When the elementary step NbF<sub>5</sub>(ads) + H(ads) → NbF<sub>4</sub>(ads) + HF(ads) on Si-terminated NbSi<sub>2</sub>(10-12) at a precoverage of 9.8 H nm⁻² (slab cell with a surface area of 1.53 nm²) is calculated with harmonic transition-state theory on RPBE//rev-vdW-DF2 (remark: it may split as it lands; the surface itself rearranges; the layer rearranges into a higher form than its reference, and a lower one may exist; the barrier may be too low, as DFT didn't follow the whole path; DFT didn't follow the whole path; may be too fast, as any rise to the separated fragments isn't counted), the log10 of the forward rate constant in s⁻¹ at 200 °C, per site at unit coverages is -9.0, the log10 of the forward rate constant in s⁻¹ at 300 °C, per site at unit coverages is -5.1 and the log10 of the forward rate constant in s⁻¹ at 400 °C, per site at unit coverages is -2.3.

We ran rev-vdW-DF2 on the band of the O-H stretch of OH bonded to Ir and Si (one mode per cell) at the reacting site after the step O-H* + Ir(EtCp)(cod) → O-Ir(cod)* + EtCpH (cod = 1,5-cyclooctadiene) on (101) surface of α-cristobalite SiO<sub>2</sub> with 4.9 Q³ silanols/nm² (1.6 nm² per periodic cell) (remark: such values missed their lab check in r2SCAN+rVV10; the product may have lower forms) and found that its harmonic vibrational frequency is 3604 cm⁻¹.

We ran harmonic transition-state theory on r2SCAN+rVV10//rev-vdW-DF2 on loss of one H atom from adsorbed CH<sub>3</sub>CH to the surface, forming CH<sub>2</sub>CH* and H*, on Al-terminated Ni<sub>2</sub>Al<sub>3</sub>(10-11) (remark: the same calculation in rev-vdW-DF2 missed its lab check on barriers) and found that its base-10 logarithm of the forward reaction rate constant in s⁻¹ at 200 °C is 2.6, its base-10 logarithm of the forward reaction rate constant in s⁻¹ at 300 °C is 4.4, its base-10 logarithm of the forward reaction rate constant in s⁻¹ at 400 °C is 5.7 and its lg(k<sub>rev</sub>/s⁻¹) at 300 °C, site-normalised, unit coverages is 3.7.

When the band of the Si-C stretch of CH2 bonded to C and Si (one mode per cell) at the reacting site after the step O-H* + Si(nPr)Cl3 → O-Si(nPr)Cl2* + HCl on hydroxylated m-HfO<sub>2</sub>(-111) with 2.3 terminal and 2.3 bridging OH groups per nm² (1.3 nm² per periodic cell) is calculated with DFT (PBEsol) (remark: such values missed their lab check in r2SCAN+rVV10; the product may have lower forms), the harmonic vibrational frequency is 709 cm⁻¹.

We ran DFT (r2SCAN) on cubic platinum dialuminide (space group Fm-3m) (cubic fluorite phase, [211] tensile loading, zero lateral and shear stresses) and found that its minimum acoustic wave modulus ρv_min² (5% strain in tension) is 20.5 GPa and its minimum acoustic wave modulus ρv_min² (6.2% strain in tension) is 12.1 GPa.

We ran PBEsol on HSE06 geometries on a gallium-for-aluminum substitution paired with a silicon-for-aluminum substitution in sapphire (aluminum(III) oxide) (charge 0, spin 1/2, about C3 symmetry, nucleus: O with 4 Al at 1.82 to 2.02 Å, 4.17 Å from the atom with the most spin, mean of 3 alike) (remark: this charge is never the stable one) and found that its a<sub>iso</sub>(¹⁷O) is -12.9 MHz, its A<sub>dip</sub>(¹⁷O) (A∥ = A<sub>iso</sub> + 2A_dip) is -0.71 MHz and its spin-up minus spin-down electron count in the atom's Voronoi cell is 0.006 electrons.

When the CH<sub>3</sub>CHCHC/Rh(100) adsorption system is calculated with rev-vdW-DF2, the minimum bond length from adsorbed-species carbon to surface rhodium is 2.02 angstrom, the longest C–C bond in the adsorbed species is 1.50 angstrom and the d(C–H) in the adsorbate is 1.10 angstrom.

When a Hf atom (bonded to 5 O at 1.94 to 2.21 Å; 3.8 Å into the amorphous HfO2 from the SiO2/HfO2 interface nearest the channel's upper face) in a stack of HfO<sub>2</sub>/nitrided SiO<sub>2</sub>/Si(001) is calculated with HSE06 ΔSCF (remark: atoms' shifts narrowly missed their lab check; one small model of the interface; a final state kept from drawing electrons into an empty level; the frozen core made Hf's shifts 21% too large in test molecules), the Hf 4f BE shift (reference: mean peak position inside the amorphous HfO<sub>2</sub> film) is -0.30 eV.

We ran r2SCAN+rVV10 on initially bare Au(111), after adsorbing 13.7 Cl per nm² (0.87 nm² cell) (remark: a rebuilt layer, which a real surface needn't reach) and found that its N<sub>broken</sub> (back bonds, per cell) is 17.

We ran r2SCAN with HSE06 band edges on a strontium-for-aluminum substitution in cubic aluminum monophosphide (Δμ<sub>i</sub> = 0 for all elements, relative to the elemental phases) (remark: not converged with the cell's size; not checked against measurements) and found that its midgap formation energy is 2.03 eV and its q minimizing the formation energy E<sub>f</sub>(q) at E<sub>F</sub> = E<sub>g</sub>/2 above the VBM is -1 e.

We ran DFT (r2SCAN) on interstitial Ru in zinc-blende GaAs (space group F-43m) (net spin 0 μB at charge +2 and 1 μB at charge +1) (remark: the carrier changes its orbital on the way; from an extrapolated curve; such barriers missed their lab check, and real ones can be far lower) and found that its classical electron capture barrier at charge +2 from the configuration coordinate diagram is 0.95 eV.

When a surface Ti atom (bonded to 5 O, and to F of the adsorbate; 0.7 Å below the adsorbate-free surface's top heavy atom; one of 2 alike) beside intact adsorbed MoF6 on bare anatase TiO2(101) (coverage 0.86 per nm²) is calculated with PBEsol ΔSCF on r2SCAN+rVV10 geometries (remark: its lab check passed, but had no case like this; its calibration, in a metal, may not carry over; at best metastable, as a reacted form is lower; less sure for a transition metal in a compound), the binding energy E<sub>b</sub> of the titanium 2p3/2 level with respect to the vacuum level of the surface without adsorbates (calibrated to one measured line) is 462.99 eV.

When the reaction Ru(cyclo[CH2CHCHCHCHCH])(PhEt)* → Ru(PhEt)* + cyclo[CH2CHCHCHCHCH]* on Ru(10-11) (PhEt: ethylbenzene) is calculated with harmonic transition-state theory on optB88-vdW//rev-vdW-DF2 (remark: the same calculation in rev-vdW-DF2 missed its lab check on barriers; the saddle is mainly another motion than the bond's breaking), the lg(k<sub>rev</sub>/s⁻¹) at 300 °C, site-normalised, unit coverages is 8.1.

When the recoil ejection of O from the surface of surface obtained by adding 6.3 O atoms per nm² to bare Al(100) (outermost O atom with 3 O-Al bonds to the surface, 11.14 eV recoil along the outward surface normal, 1.27 nm² cell, 0 K, single trajectory) is calculated with r2SCAN molecular dynamics, the max. O restoring force is 5.63 eV/Å, the displacement of O along the outward surface normal at the maximum restoring force is 1.07 angstrom, the angle between the flight direction and the surface normal as the O comes clear is 10 deg, the parallel kinetic energy E<sub>∥</sub> of O on clearing the surface is 0.04 eV, the substrate kinetic energy as the oxygen atom escapes from the surface is 0.70 eV and the maximum substrate atom displacement at the moment of O escape is 0.71 angstrom.

We ran optB88-vdW//rev-vdW-DF2 on CH<sub>3</sub>OH* on Ir(111) bearing 2.5 pre-adsorbed N,N′-dimethylacetamidinate (Me-amd) ligands per nm² (1.61 nm² cell, Me-amd: N,N'-dimethylacetamidinate) (remark: the same calculation in rev-vdW-DF2 missed its lab check on clean surfaces; the clean surface's cell may differ in width; it binds differently on the clean surface) and found that its ΔE<sub>ads</sub> relative to the clean surface (positive = weaker adsorption) is -0.08 eV.

We ran DFT (r2SCAN) on hexagonal vanadium aluminium carbide (space group P6<sub>3</sub>/mmc) (Mn+1AXn (MAX) phase, pulled along [2-1-10], remaining stress components fully relaxed) (remark: run without spin, though a magnetic state lies lower at the highest stress; past the first instability in r2SCAN) and found that its shortest interatomic distance d(Al–Al) at the highest stress for pairs that were neighbours before straining is 3 angstrom, its length of the longest original Al–Al bond at the stress maximum is 3.53 angstrom, its minimum V–C distance at maximum stress among atoms that are neighbors in the unstrained crystal is 1.95 angstrom, its d<sub>max</sub>(V–C) at peak stress over pairs that are neighbors at zero strain is 2.17 angstrom, its minimum V–Al distance at maximum stress among atoms that are neighbors in the unstrained crystal is 2.77 angstrom and its d<sub>max</sub>(V–Al) at peak stress over pairs that are neighbors at zero strain is 2.78 angstrom.